{"formula": "cubic Sr2Ca6IrPd", "sg": "Fm-3m", "xc": "r2SCAN", "Sr local moment [Bohr magnetons]": 0.13, "Ir local moment [Bohr magnetons]": 0.14, "Pd local moment [Bohr magnetons]": 0.06}
{"formula": "monoclinic TaW2", "sg": "C2/m", "xc": "r2SCAN", "average net Bader charge per Ta atom [e]": 0.59, "average net Bader charge per W atom [e]": -0.30}
{"formula": "monoclinic SrB3O4(OH)3", "sg": "P2_1/c", "xc": "r2SCAN", "heat of formation [eV/atom]": -2.29}
{"formula": "hexagonal LaMgAl", "sg": "P6_3/mmc", "xc": "r2SCAN", "400–700 nm absorption cross section per volume of a sphere in water in the small-particle limit [μm²/μm³]": 14, "700–1350 nm absorption cross section per volume of a sphere in water in the small-particle limit [μm²/μm³]": 3.3}
{"formula": "orthorhombic FrMnAlF6", "sg": "Imma", "xc": "r2SCAN+U", "spacing between the uppermost valence band and the next one of like spin [eV]": 0.38}
{"formula": "Sr2BN2Cl", "sg": "Pnma", "xc": "r2SCAN", "B 2p PDOS per atom integrated over occupied states": 1.5, "band center ε_2p − E_VBM of occupied B states [eV]": -2.47, "N 2p PDOS per atom integrated over occupied states": 4.5, "band center ε_2p − E_VBM of occupied N states [eV]": -1.77, "Cl 3p PDOS per atom integrated over occupied states": 5.7, "band center ε_3p − E_VBM of occupied Cl states [eV]": -3.74}
{"formula": "trigonal LaAlMoO6", "sg": "P312", "xc": "r2SCAN", "∂Eg/∂p [meV/GPa]": 0.5, "computed volume deformation potential of the band gap aV [eV]": -0.07, "computed dE_g^dir/d ln V [eV]": -0.07, "bulk modulus of elasticity [GPa]": 146}
{"formula": "monoclinic Sr2Zn2AsP2", "sg": "C2/m", "xc": "r2SCAN", "C11 [GPa]": 116, "C12 [GPa]": 27.1, "C13 [GPa]": 30.6, "C22 [GPa]": 123, "C23 [GPa]": 36.6, "C33 [GPa]": 107}
{"formula": "Ta2NiSi2", "sg": "C2/m", "xc": "r2SCAN", "shear modulus [GPa]": 121, "modulus of elasticity [GPa]": 310, "transverse contraction ratio": 0.28, "calculated density [g/cm^3]": 11.3, "bulk modulus of elasticity [GPa]": 231, "universal anisotropy index A^U": 0.16}
{"formula": "RbHgFe2Cl8", "sg": "C2/m", "xc": "r2SCAN+U+rVV10 shifted to the HSE06 gap", "refractive index n (λ → ∞)": 2.09, "electronic contribution to the dielectric constant": 4.38, "n(589 nm)": 1.31, "optical anisotropy Δn in the long-wavelength limit": 0.209, "589 nm birefringence": 1.032, "threshold energy for direct absorption of 1 per micrometer [eV]": 1.39}
{"formula": "tetragonal ScPt2", "sg": "I4_1/amd", "xc": "r2SCAN", "product of resistivity and electron mean free path along the least favourable axis [×10⁻¹⁶ Ω m²]": 38.1}
{"formula": "cubic Sr2Ca6IrPt", "sg": "Fm-3m", "xc": "r2SCAN", "principal EFG component Vzz at the Pt site [×10²¹ V/m²]": 0.00}
{"formula": "orthorhombic BaAg5In2", "sg": "Immm", "xc": "r2SCAN", "Ag–Ag nearest-neighbor distance [Å]": 2.77, "closest Ag–In contact distance [Å]": 2.79, "closest Ba–Ag contact distance [Å]": 3.58}
{"formula": "Sr2YAgCu2O7", "sg": "Ima2", "xc": "r2SCAN", "cell volume per atom [A^3/atom]": 13.0}
{"formula": "orthorhombic RbPtSi", "sg": "Cmce", "xc": "r2SCAN", "lightness (L*)": 73, "CIELAB a*": 2, "b*": 8, "CIELAB chroma C*": 9}
{"formula": "orthorhombic Ti6GaSb", "sg": "Amm2", "xc": "r2SCAN", "Ti 3d PDOS per atom integrated over occupied states": 3.0, "normalized first moment of the occupied Ti 3d projected density of states about EF [eV]": -1.17, "Ga 4s PDOS per atom integrated over occupied states": 1.2, "normalized first moment of the occupied Ga 4s projected density of states about EF [eV]": -6.77, "Ga 4p PDOS per atom integrated over occupied states": 2.8, "normalized first moment of the occupied Ga 4p projected density of states about EF [eV]": -2.31}